SrCaAgAu (Amm2, orthorhombic)
functional: r²SCAN
nearest-neighbour bond length d(Ag–Au): 2.87 Å
nearest-neighbour bond length d(Ca–Ag): 3.18 Å
nearest-neighbour bond length d(Sr–Au): 3.21 Å

TaNb2B6 (P6/mmm, hexagonal)
functional: r²SCAN
B–B nearest-neighbor distance: 1.79 Å
nearest-neighbour bond length d(Ta–B): 2.43 Å
nearest-neighbour bond length d(Nb–B): 2.44 Å

BiMg2AlO6 (R3, rhombohedral)
functional: r²SCAN
nearest-neighbour bond length d(Al–O): 1.89 Å
nearest-neighbour bond length d(Mg–O): 2.02 Å
nearest-neighbour bond length d(Bi–O): 2.07 Å

MnTeS (P3m1, trigonal)
functional: r²SCAN+rVV10
nearest-neighbour bond length d(Mn–S): 2.38 Å
nearest-neighbour bond length d(Mn–Te): 2.69 Å

Sc4Ni3Pt2 (C2/m, monoclinic)
functional: r²SCAN
Ni–Ni nearest-neighbor distance: 2.31 Å
nearest-neighbour bond length d(Ni–Pt): 2.57 Å
nearest-neighbour bond length d(Sc–Ni): 2.57 Å
nearest-neighbour bond length d(Sc–Pt): 2.69 Å

MnP2 (Pnnm, orthorhombic)
functional: r²SCAN
P–P nearest-neighbor distance: 2.24 Å
nearest-neighbour bond length d(Mn–P): 2.30 Å

Ce5CuSn3 (P63/mcm)
functional: r²SCAN
nearest-neighbour bond length d(Ce–Cu): 3.07 Å
nearest-neighbour bond length d(Ce–Sn): 3.23 Å
Ce–Ce nearest-neighbor distance: 3.30 Å

Y2Zn6Sn3 (P-62m, hexagonal)
functional: r²SCAN
Zn–Zn nearest-neighbor distance: 2.49 Å
nearest-neighbour bond length d(Zn–Sn): 2.65 Å
nearest-neighbour bond length d(Y–Sn): 3.20 Å